Within HSEsol, the (010) surface of KHO (space group P21/c) (3.9 Å film) is found to have a calculated band gap Eg of 4.42 eV.

Al_Pt in a sheet of HfSnPtS6 (1 out of 4) was studied in r²SCAN, where its workfunction equals 6.95 eV.